Crystal & Symmetry & Case & Method & Result \\
\hline
trigonal GaAl₆BN₈ & P3m1 & - & LDA & theoretical bandgap energy 3.64 eV \\
tetragonal Cs₂ScCl₅ & P4/mmm & - & HSE06 & single-crystal elastic constant C33 47.84 GPa; single-crystal elastic constant C44 4.83 GPa; ν_H 0.260; speed of sound (longitudinal, polycrystalline) 2.632 km/s; polycrystalline transverse sound velocity 1.498 km/s; Θ_D (elastic) 149.2 K \\
cubic TaCo₄Cu & F4̄3m & (001)-plane biaxial strain: +3% & BEEF-vdW & density of states within about 0.2 eV of the Fermi energy 1.297 states/eV per atom; near-E_F spin polarization -54.51 %; maximum local spin moment 0.918 μ_B \\
trigonal W₂TiMoS₈ & P3m1 & - & LDA & theoretical bandgap energy 0.00 eV \\